{"formula": "OH-terminated α-cristobalite SiO2(101) with 4.9 single Si-OH groups per nm²", "case": "band of the Si-O stretch of OH bonded to Al and Si (one mode per cell) at the reacting site after the step O-SiMe3* + AlMe3 → O-AlMe2* + SiMe4 (earlier: SiMe3(NMe2) binds at O-H and loses NMe2 as HNMe2), cell covering 1.6 square nanometres", "xc": "r2SCAN+rVV10", "remark": "not checked against measurements; the product may have lower forms; less sure, as it couples to atoms that were held", "infrared intensity (per cell, field normal to the surface) [km/mol]": 21}